Compound  Space group  System  Theory  Remark  Result
Mg2RhGa  P63/mmc  Si substituting for Ga, 1 in 8  optB88-vdW  doubtful: it includes the strain energy of another functional's geometry  substitutional energy -0.1 eV
AlPt$_{2}$Ba$_{2}$  R-3m, rhombohedral  -  r2SCAN  -  D(E) averaged from about 0.2 eV below to about 0.2 eV above E$_{F}$ 0.677 states/eV per atom
In$_{3}$Pd$_{2}$  P-3m1, trigonal  Y at the Pd position, 1 in 18  PBEsol  -  substitutional energy 1.8 eV
PdNiTe  Pnma  (010) surface, 5.6 Å film  PBEsol  -  E$_{vac}$ − E$_{F}$ 4.7 eV